Computed values

## a-GaZnO (Ga:Zn = 1:2), Zn atom (bonded to 4 O; 2.94 Å from the defect) at an O vacancy with one H 3.9 Å away (charge -1; as H on metal; the missing O was bonded to 1 Ga and 3 Zn; the metals nearest to the vacant site are Zn at 1.5 Å, Zn at 1.6 Å, Zn at 1.8 Å, Zn at 2.0 Å and Zn at 3.3 Å)
DFT (r2SCAN) results
remark: not checked against measurements; a learned potential made the glass; metals trap two of the electrons, and in HSE06 such forms are almost never as stable as charge +1; without the cell's charged background, about 0.2 eV higher per unit of positive charge; with the core hole its sign may differ
ΔE$_{B}$(Zn 1s, initial state) with respect to the pristine-film Zn average: 0.10 eV
Zn 1s binding energy shift in the initial-state approximation, relative to the same atom without the defect: 0.24 eV

## a-GaZnO (Ga:Zn = 1:5), Zn atom (bonded to 4 O; 2.89 Å from the defect) at interstitial H (charge -1; as a hydroxyl; nearest metals Ga at 2.2 Å, Ga at 2.5 Å, Zn at 2.6 Å, Zn at 2.6 Å and Zn at 2.9 Å)
DFT (r2SCAN) results
remark: not checked against measurements; a learned potential made the glass; it may ionize in a larger cell; metals trap two of the electrons, and in HSE06 such forms are almost never as stable as charge +1; without the cell's charged background, about 0.2 eV higher per unit of positive charge; with the core hole its sign may differ
ΔE$_{B}$(Zn 1s, initial state) with respect to the pristine-film Zn average: 0.19 eV
Zn 1s binding energy shift in the initial-state approximation, relative to the same atom without the defect: -0.08 eV

## a-InGaZnO$_{4}$ cooled at a rate of 3 × 10¹² K/s, Zn atom (bonded to 5 O; 2.44 Å from the defect) at interstitial H (charge -1; as a hydroxyl; nearest metals Ga at 2.4 Å, Zn at 2.4 Å, In at 2.5 Å, In at 2.8 Å and Ga at 3.3 Å)
DFT (r2SCAN) results
remark: not checked against measurements; a learned potential made the glass; it may ionize in a larger cell; metals trap two of the electrons, and in HSE06 such forms are almost never as stable as charge +1; includes a lasting rearrangement of the glass; without the cell's charged background, about 0.2 eV higher per unit of positive charge; with the core hole its sign may differ
ΔE$_{B}$(Zn 1s, initial state) with respect to the pristine-film Zn average: 0.07 eV
Zn 1s binding energy shift in the initial-state approximation, relative to the same atom without the defect: -0.29 eV

## amorphous In-Zn oxide (In:Zn = 1:3), Zn atom (bonded to 4 O; 2.33 Å from the defect) at interstitial H (charge +1; as a hydroxyl; nearest metals Zn at 2.3 Å, In at 2.5 Å, In at 2.5 Å, In at 2.7 Å and In at 2.8 Å)
DFT (r2SCAN) results
remark: not checked against measurements; a learned potential made the glass; without the cell's charged background, about 0.2 eV higher per unit of positive charge; with the core hole its sign may differ
ΔE$_{B}$(Zn 1s, initial state) with respect to the pristine-film Zn average: 0.06 eV
Zn 1s binding energy shift in the initial-state approximation, relative to the same atom without the defect: 0.29 eV

## a-InZnO (In:Zn = 1:5), Zn atom (bonded to 4 O; 3.36 Å from the defect) at interstitial H (charge -1; as H on metal; nearest metals Zn at 1.7 Å, Zn at 1.7 Å, Zn at 1.9 Å, Zn at 3.1 Å and Zn at 3.2 Å)
DFT (r2SCAN) results
remark: not checked against measurements; a learned potential made the glass; usually not the lowest form at this charge; without the cell's charged background, about 0.2 eV higher per unit of positive charge; with the core hole its sign may differ
ΔE$_{B}$(Zn 1s, initial state) with respect to the pristine-film Zn average: 0.25 eV
Zn 1s binding energy shift in the initial-state approximation, relative to the same atom without the defect: 0.19 eV

## amorphous oxide with a metal composition of In:Ga:Zn = 1:2:1, Zn atom (bonded to 5 O; to 4 O without the defect; 3.47 Å from the defect) at an O vacancy holding one H (charge +1; as H on metal; the missing O was bonded to 2 Ga and 1 Zn; nearest metals Ga at 1.6 Å, Zn at 2.6 Å, Ga at 2.7 Å, Ga at 2.9 Å and Ga at 3.1 Å)
DFT (r2SCAN) results
remark: not checked against measurements; a learned potential made the glass; without the cell's charged background, about 0.2 eV higher per unit of positive charge; with the core hole its sign may differ
ΔE$_{B}$(Zn 1s, initial state) with respect to the pristine-film Zn average: 0.04 eV
Zn 1s binding energy shift in the initial-state approximation, relative to the same atom without the defect: 0.08 eV

## amorphous Ga-Zn oxide (Ga:Zn = 5:1), Zn atom (bonded to 5 O; to 6 O without the defect; 3.14 Å from the defect) at interstitial H (charge -1; as a hydroxyl; nearest metals Ga at 2.3 Å, Ga at 2.4 Å, Ga at 2.6 Å, Ga at 2.7 Å and Zn at 3.1 Å)
DFT (r2SCAN) results
remark: not checked against measurements; a learned potential made the glass; metals trap two of the electrons; without the cell's charged background, about 0.2 eV higher per unit of positive charge; with the core hole its sign may differ
ΔE$_{B}$(Zn 1s, initial state) with respect to the pristine-film Zn average: -0.30 eV
Zn 1s binding energy shift in the initial-state approximation, relative to the same atom without the defect: 0.15 eV

## a-InZnO (In:Zn = 1:1), Zn atom (bonded to 4 O; 3.39 Å from the defect) at an O vacancy (charge +2; the missing O was bonded to 1 In and 2 Zn; nearest metals Zn at 2.0 Å, Zn at 2.1 Å, In at 2.2 Å, Zn at 3.4 Å and Zn at 3.6 Å)
DFT (r2SCAN) results
remark: not checked against measurements; a learned potential made the glass; without the cell's charged background, about 0.2 eV higher per unit of positive charge; with the core hole its sign may differ
ΔE$_{B}$(Zn 1s, initial state) with respect to the pristine-film Zn average: 0.11 eV
Zn 1s binding energy shift in the initial-state approximation, relative to the same atom without the defect: 0.08 eV

## amorphous oxide with a metal composition of In:Ga:Zn = 3:1:2, Zn atom (bonded to 4 O; 2.45 Å from the defect) at interstitial H (charge +1; as a hydroxyl; nearest metals Zn at 2.4 Å, Zn at 2.5 Å, Zn at 2.7 Å, Zn at 2.8 Å and Ga at 3.1 Å)
DFT (r2SCAN) results
remark: not checked against measurements; a learned potential made the glass; without the cell's charged background, about 0.2 eV higher per unit of positive charge; with the core hole its sign may differ
ΔE$_{B}$(Zn 1s, initial state) with respect to the pristine-film Zn average: 0.28 eV
Zn 1s binding energy shift in the initial-state approximation, relative to the same atom without the defect: 0.03 eV

## amorphous oxide with a metal composition of In:Ga:Zn = 2:1:2, Zn atom (bonded to 4 O; 2.87 Å from the defect) at interstitial H (charge +1; as a hydroxyl; nearest metals Zn at 2.4 Å, In at 2.7 Å, In at 2.7 Å, In at 2.8 Å and Zn at 2.9 Å)
DFT (r2SCAN) results
remark: not checked against measurements; a learned potential made the glass; without the cell's charged background, about 0.2 eV higher per unit of positive charge; with the core hole its sign may differ
ΔE$_{B}$(Zn 1s, initial state) with respect to the pristine-film Zn average: -0.09 eV
Zn 1s binding energy shift in the initial-state approximation, relative to the same atom without the defect: -0.13 eV

## amorphous oxide with a metal composition of In:Ga:Zn = 2:1:3, Zn atom (bonded to 4 O; 3.26 Å from the defect) at an O vacancy (charge 0; the missing O was bonded to 1 In, 1 Ga and 1 Zn; nearest metals Ga at 1.7 Å, Zn at 1.7 Å, In at 2.2 Å, In at 3.0 Å and Zn at 3.3 Å)
DFT (r2SCAN) results
remark: not checked against measurements; a learned potential made the glass; with the core hole its sign may differ
ΔE$_{B}$(Zn 1s, initial state) with respect to the pristine-film Zn average: 0.00 eV
Zn 1s binding energy shift in the initial-state approximation, relative to the same atom without the defect: 0.01 eV

## amorphous oxide with a metal composition of In:Ga:Zn = 1:4:1, Zn atom (bonded to 4 O; 3.25 Å from the defect) at interstitial H (charge +1; as a hydroxyl; nearest metals Ga at 2.4 Å, Ga at 2.4 Å, Ga at 2.7 Å, In at 3.1 Å and Ga at 3.1 Å)
DFT (r2SCAN) results
remark: not checked against measurements; a learned potential made the glass; without the cell's charged background, about 0.2 eV higher per unit of positive charge; with the core hole its sign may differ
ΔE$_{B}$(Zn 1s, initial state) with respect to the pristine-film Zn average: 0.14 eV
Zn 1s binding energy shift in the initial-state approximation, relative to the same atom without the defect: 0.09 eV

## amorphous In-Ga-Zn oxide (In:Ga:Zn = 5:1:6), Zn atom (bonded to 5 O; to 4 O without the defect; 3.97 Å from the defect) at interstitial H (charge -1; as H on metal; nearest metals Zn at 1.7 Å, In at 1.9 Å, Zn at 2.2 Å, Zn at 3.3 Å and Zn at 3.3 Å)
DFT (r2SCAN) results
remark: not checked against measurements; a learned potential made the glass; usually not the lowest form at this charge; without the cell's charged background, about 0.2 eV higher per unit of positive charge; with the core hole its sign may differ
ΔE$_{B}$(Zn 1s, initial state) with respect to the pristine-film Zn average: -0.11 eV
Zn 1s binding energy shift in the initial-state approximation, relative to the same atom without the defect: -0.25 eV

## amorphous In-Zn oxide (In:Zn = 2:1), Zn atom (bonded to 5 O; 3.08 Å from the defect) at an O vacancy holding one H (charge -1; as H on metal; the missing O was bonded to 4 In; nearest metals In at 2.0 Å, In at 2.2 Å, In at 2.3 Å, In at 2.6 Å and Zn at 3.5 Å)
DFT (r2SCAN) results
remark: not checked against measurements; a learned potential made the glass; it may ionize in a larger cell; metals trap two of the electrons, and in HSE06 such forms are almost never as stable as charge +1; without the cell's charged background, about 0.2 eV higher per unit of positive charge; with the core hole its sign may differ
ΔE$_{B}$(Zn 1s, initial state) with respect to the pristine-film Zn average: 0.07 eV
Zn 1s binding energy shift in the initial-state approximation, relative to the same atom without the defect: 0.07 eV

## a-GaZnO (Ga:Zn = 2:1), Zn atom (bonded to 5 O; to 6 O without the defect; 3.70 Å from the defect) at interstitial H (charge -1; as a hydroxyl; nearest metals Ga at 2.4 Å, Zn at 2.5 Å, Zn at 2.6 Å, Zn at 2.6 Å and Ga at 2.7 Å)
DFT (r2SCAN) results
remark: not checked against measurements; a learned potential made the glass; metals trap two of the electrons; includes a lasting rearrangement of the glass; without the cell's charged background, about 0.2 eV higher per unit of positive charge; with the core hole its sign may differ
ΔE$_{B}$(Zn 1s, initial state) with respect to the pristine-film Zn average: -0.31 eV
Zn 1s binding energy shift in the initial-state approximation, relative to the same atom without the defect: 0.09 eV

## a-InZnO (In:Zn = 1:2), Zn atom (bonded to 5 O; to 6 O without the defect; 2.36 Å from the defect) at an O vacancy holding one H (charge +1; as H on metal; the missing O was bonded to 4 Zn; nearest metals Zn at 1.8 Å, Zn at 1.8 Å, Zn at 2.0 Å, Zn at 2.4 Å and Zn at 3.1 Å)
DFT (r2SCAN) results
remark: not checked against measurements; a learned potential made the glass; without the cell's charged background, about 0.2 eV higher per unit of positive charge; with the core hole its sign may differ
ΔE$_{B}$(Zn 1s, initial state) with respect to the pristine-film Zn average: 0.20 eV
Zn 1s binding energy shift in the initial-state approximation, relative to the same atom without the defect: 0.24 eV